DFT results

HgZnGe2P4 (space group I-4) (temperature: 300) was studied in Boltzmann equation in PET-MAD, on a structure that the potential relaxed and DFT didn't, where its Tr(κL)/3 at room temperature (BTE, ML interatomic potential) equals 9.70 W/mK, its κL along the highest-κL direction (BTE, MLIP, 300 K) equals 10.10 W/mK, its lowest directional lattice thermal conductivity at room temperature from the Boltzmann transport equation with a machine-learning interatomic potential equals 8.91 W/mK, its lattice thermal conductivity anisotropy ratio κ_max/κ_min at room temperature (BTE, machine-learned potential) equals 1.13, its average isotopically pure lattice thermal conductivity at room temperature (BTE, machine-learning potential) equals 10.08 W/mK and its mode-averaged relative phonon linewidth ⟨Γ/ω⟩ (MLFF + BTE, 300 K) equals 0.77 %.

Within DFT-r2SCAN, CaNd2B15H2 (space group I4/mmm) is found to have a variation of reflectance R with polarisation at 633 nm of 3 points, a ⟨ε2^inter⟩ (λ = 800–2500 nm) of 16.2, a mean absorption cross section per unit volume of a small sphere in water at wavelengths from 700 to 1350 nm of 27.2 μm² per μm³ and a mean absorption cross section per unit volume of a small sphere in water at wavelengths from 400 to 700 nm of 7.2 μm² per μm³.

Na3AgTe2 (space group Ibam) was studied in r²SCAN+rVV10, where its magnetic moment equals 0.00 Bohr magnetons per atom.

Within DFT-r2SCAN, Zr2TiGeO8 (space group I-42m) is found to have an atomic volume of 10.4 Å³/atom.

Within DFT-r2SCAN, the (110) surface of Ta3Re (space group P4/mmm) is found to have a surface energy σ of 3.03 J/m².

beryllium gallium tin phosphide (BeGa2SnP4) (space group I-4) (temperature: 300) was studied in Boltzmann equation in PET-MAD, on a structure that the potential relaxed and DFT didn't, where its relative coherence contribution to the lattice thermal conductivity at room temperature (BTE, machine-learned potential) equals 0.17 %, its relative contribution of four-phonon processes to the scattering of heat-carrying modes at room temperature, from the Boltzmann transport equation with a machine-learned potential equals 7.3 %, its mean free path above which phonons carry half of the heat at room temperature (Boltzmann transport, machine-learned potential) equals 510.2 nm, its κ_lat (a axis, 300 K, MLIP-BTE) equals 34.29 W/mK, its lattice thermal conductivity κb at room temperature from BTE calculations with an ML potential equals 34.29 W/mK and its κL along c at room temperature (MLIP-BTE) equals 28.03 W/mK.

hafnium tantalum nitride (Hf6TaN8) (space group Fm-3m) was studied in linear response in r²SCAN, where its electron-phonon coupling parameter λel-ph equals 0.89.

Within DFT-r2SCAN, manganese iron hydride (Mn5Fe2H13) (space group R3) is found to have a computed band gap of 0.00 eV.

Within r²SCAN+rVV10, the (310) surface of indium aluminum telluride (InAlTe2) (space group I-42d) (remark: perhaps lowered by a distortion) is found to have a surface energy σ of 0.32 J/m².

Within DFT-r2SCAN, the (211) surface of La3Ga5O12 (space group Ia-3d) (remark: may be polar) is found to have a surface energy σ of 1.46 J/m².

Within DFT-r2SCAN, intermetallic DyMg7 (space group I4/mmm) is found to have an atomic volume of 23.9 Å³/atom.

SiAs (space group P2_1/m) was studied in DFT-r2SCAN, where its volumetric mass density equals 3.44 g cm⁻³, its formation energy with respect to competing phases equals 39 meV/atom and its atomization energy per atom equals 3.85 eV atom⁻¹. Measurements on SiAs (C2/m) find a density of 3.76 g/cm³.

Within DFT-r2SCAN, aluminum niobium oxide (AlNbO3) (space group P-6m2) (temperature: 300) is found to have a maximum directional lattice thermal conductivity at room temperature from the Boltzmann transport equation with r2SCAN of 56.24 W/mK, a κL (avg., isotopically pure, 300 K, r2SCAN-BTE) of 45.56 W/mK, a 4ph scattering rate Γ_4ph normalised by the total rate for heat-carrying modes at room temperature (BTE with r2SCAN force constants) of 3.8 %, a phonon mean free path at 50% cumulative lattice thermal conductivity at room temperature (BTE, r2SCAN) of 60.0 nm, a κL along a at room temperature (BTE, r2SCAN) of 56.24 W/mK and a κ_lat,b (300 K, BTE, r2SCAN) of 56.24 W/mK.

C15b Laves phase CaMgNi4 was studied in r²SCAN, from the optical spectrum, where its intraband plasma energy ħω_p equals 3.36 eV.

Cs2(NO3)Br(011) surface (space group Pnma) was studied in r²SCAN+rVV10, where its surface energy σ equals 0.20 J/m².

Ba4GaAl5MoO16(110) surface (space group I-4m2) was studied in DFT-PBEsol (remark: may be polar), where its surface energy σ equals 1.09 J/m².

Al7O3(PO4)5 (space group P1) was studied in r²SCAN, of the electrons alone, at long wavelengths, where its optical anisotropy Δn equals 0.009 and its refractive index equals 1.464.

Within DFT-r2SCAN, lithium magnesium hafnium nitride (Li5MgHf18N24) (space group P-3m1) is found to have a variation of reflectance R with polarisation at 633 nm of 3 points, a ⟨ε2^inter⟩ (λ = 800–2500 nm) of 0.3, a mean absorption cross section per unit volume of a small sphere in water at wavelengths from 700 to 1350 nm of 36.7 μm² per μm³ and a mean absorption cross section per unit volume of a small sphere in water at wavelengths from 400 to 700 nm of 8.7 μm² per μm³.

Mg3N2 (space group Ia-3) was studied in DFT-r2SCAN, where its volumetric mass density equals 2.74 g cm⁻³, its formation energy with respect to competing phases equals -366 meV/atom and its atomization energy per atom equals 3.86 eV atom⁻¹. In the lab, it shows a density of 2.71 g/cm³ (specific gravity) and a cohesive energy of 442.96 kcal/mol (enthalpy of atomisation at 298.15 K).

Mg2ThSiN4 (space group P3121) was studied in DFT-r2SCAN, where its r2SCAN high-frequency relative permittivity equals 5.73.

Ga (space group R-3m) (no spin) was studied in DFT-r2SCAN, where its heat of formation equals 0.05 eV atom⁻¹.

Hg2Cd2ZnTe5 (space group I-4m2) was studied in derived from AMSET without the carriers' screening of phonons (r²SCAN's bands fitted to HSE06's, with spin-orbit coupling), and from the phonons' Boltzmann equation (r²SCAN+rVV10), where its maximum n-type thermoelectric figure of merit at 600 K (κL scaled from 300 K) equals 0.54.

Within DFT-r2SCAN, ScMo2SiS7 (space group P312) is found to have a volumetric mass density of 3.45 g cm⁻³ and an atomization energy per atom of 4.85 eV atom⁻¹.

Within r²SCAN+rVV10, barium indium antimonide (Ba5In4Sb6) (space group Pmmn) is found to have a volumetric mass density of 5.67 g cm⁻³, a formation energy with respect to competing phases of -21 meV/atom and an atomization energy per atom of 3.52 eV atom⁻¹.

barium indium phosphide (BaInP) (space group Pnma) was studied in DFT-r2SCAN, where its heat of formation equals -0.83 eV atom⁻¹.

Ti5C4O(001) surface (space group I4/m) was studied in DFT-r2SCAN, where its electron work function equals 3.57 eV.

HfSnS3 (space group R-3) was studied in DFT-HSE06, where its computed Eg (direct) equals 1.93 eV.

calcium yttrium phosphide (CaYP2) (space group R-3m) was studied in DFT-r2SCAN, where its magnetic moment equals 0.00 Bohr magnetons per atom.

Within DFT-PBEsol, intermetallic Re3Ni(221) surface (space group Pm-3m) (spin polarization neglected) is found to have an electron work function of 4.89 eV.

Within DFT-r2SCAN, the (10-10) surface of bismuth iridium oxide (Bi6IrO12) (space group R-3) is found to have a surface energy σ of 0.37 J/m².

TlAlO2 (space group R32) was studied in r²SCAN+rVV10, where its shear modulus G equals 43 GPa and its Young's modulus E equals 110 GPa.

intermetallic MgIn(110) surface (space group I4_1/a) was studied in DFT-r2SCAN, where its surface energy σ equals 0.51 J/m².